Calculated properties

| compound | space group | system | functional | remark | electron affinity χ [eV] |
|---|---|---|---|---|---|
| GaAl2As3 | Pmn21 | (100) surface, 8.0 Å film | DFT (r2SCAN) | - | 4.1 |
| Cd3Hg2S4Se | I-4m2 | (100) surface, 8.3 Å film | hybrid DFT (HSE06) | - | 4.3 |
| Ba4CaTe5 | - | thin film exposing the (11-20) face, ~10 Å thick ({110} of the parent cubic lattice), outermost Ba replaced by Pb | DFT (LDA) | - | 4.4 |
| ScNbO4 | C2/m | (110) facet, film 3.7 angstroms in thickness | hybrid DFT (HSE06) | - | 2.4 |
| HgGa2Se2 | C2/m | (010) facet, film 9.3 angstroms in thickness | TM | - | 4.1 |
| Cs2KIrH6 | Fm-3m | (110) facet, film 9.3 angstroms in thickness | hybrid DFT (HSE06) | - | 1.5 |
| BaScAuTe3 | P21/m | (110) surface, 11.5 Å film | DFT (LDA) | - | 3.7 |
| CdSn2S3 | Imm2 | 2D sheet, 1 monolayer | r2SCAN+rVV10 | doubtful: it relaxed to a cell whose proportions differ from the given one's by over 8% | 3.3 |
| Hf2SnS6 | P-31m | sheet, 2 layers | HSE12s | - | 5.7 |
| K5AuP2 | R-3m | (11-20) facet, film 13.9 angstroms in thickness | DFT (r2SCAN) | - | 2.0 |
| WMoVSe6 | - | 2D sheet | DFT-PBEsol | - | 5.3 |
| InGaS2 | C2/c | (100) facet, film 11.7 angstroms in thickness | r2SCAN+SOC | - | 5.1 |
| LiGaSi2O6 | C2/c | (001) facet, film 9.9 angstroms in thickness | DFT (LDA) | - | 4.4 |
| BeZn4Se3Te2 | Imm2 | (100) facet, film 6.1 angstroms in thickness | DFT-PBEsol | - | 4.0 |
| Cd2HgTe3 | Pmn21 | (100) surface, 9.2 Å film | hybrid DFT (HSE06) | - | 3.8 |
| Sc2Te3 | Fddd | (100) facet, film 6.1 angstroms in thickness | hybrid DFT (HSE06) | - | 4.1 |
| AsP | R-3m | sheet, 1 layer | rVV10 | doubtful | 3.8 |
| K2PbSnAs2 | P3m1 | (11-20) facet, film 6.3 angstroms in thickness | rev-vdW-DF2 | - | 2.9 |
| Ag2SiTe3 | P21/c | (010) surface, 7.3 Å film | optB88-vdW | - | 4.7 |
| NaLiZnTe2 | P3m1 | (11-20) facet, film 6.6 angstroms in thickness | r2SCAN+SOC | - | 3.0 |
| Cd3Zn2Te5 | Cm | (010) facet, film 8.9 angstroms in thickness | r2SCAN+rVV10 | - | 3.6 |
| SrLa2S2F4 | I4/mmm | (100) surface, 8.0 Å film | DFT-PBEsol | - | 2.6 |
| Cd2ZnS2Te | P3m1 | (11-20) facet, film 10.4 angstroms in thickness | DFT (LDA) | - | 4.2 |
| CdSnS2 | P63mc | (10-10) facet, film 14.1 angstroms in thickness | hybrid DFT (HSE06) | doubtful: the cells may differ in a second way, such as a distortion that only some of them made, so their differences needn't come from the stated change | 3.6 |